Compound & Symmetry & Functional & Modulus of rigidity (G) [GPa] & Young's modulus E [GPa] \\
\hline
ZrTe₂O₈ & C2/c & r2SCAN & 89 & 223 \\
cesium tin chloride (CsSnCl₃) & Pnma & r²SCAN+rVV10 & 8 & 22 \\